crystal & symmetry & system & functional & remark & result \\
\hline
monoclinic arsenic(III) selenide & - & copper interstitial defect & DD-RSH-CAM & a lower state may be missing; a charge may not be stable; this method missed its lab check & most positive thermodynamically stable charge state 2 e \\
2H-aluminium nitride & - & titanium substitutional on aluminum & DD-RSH-CAM & this method missed its lab check & most positive thermodynamically stable charge state 1 e; lowest stable charge state -1 e \\
3C-SiC & F-43m & Mo on C's site & r2SCAN with HSE06 band edges & - & most positive thermodynamically stable charge state 2 e; lowest stable charge state 0.00 e \\
3R-molybdenum(IV) sulfide & R3m & antimony substitutional on sulfur, 3a site, CN = 3 (Mo), d$_{avg}$ = 2.40 Å & HSE06 & not checked against measurements & most positive thermodynamically stable charge state 0.00 e; lowest stable charge state -1 e \\
orthorhombic Sb2Se3 & Pnma & Ge on Sb's site, on the 4c site with 6 Se neighbours at a mean 2.95 Å & HSE06 & not checked against measurements & most positive thermodynamically stable charge state 3 e; lowest stable charge state -1 e \\
c-boron nitride & - & beryllium substitutional on boron & HSE06 & a further charge may be stable; not checked against measurements & most positive thermodynamically stable charge state 0.00 e; lowest stable charge state -1 e \\
an adatom of F on free-standing monolayer 2H-WS2 & - & - & dielectric-dependent range-separated hybrid r2SCAN & - & maximum stable defect charge q$_{max}$ 1 e; most negative stable charge state -1 e \\
zincblende boron monophosphide & - & aluminum interstitial defect & r2SCAN with HSE06 band edges & a lower state may be missing & most positive thermodynamically stable charge state 3 e; lowest stable charge state 0.00 e \\
InAl7N8 & Cm & Si on N's site, an ordered alloy, on the 2a site with 4 Al neighbours at a mean 1.94 Å & HSE06 & a further charge may be stable; not checked against measurements & most positive thermodynamically stable charge state 5 e; lowest stable charge state -1 e \\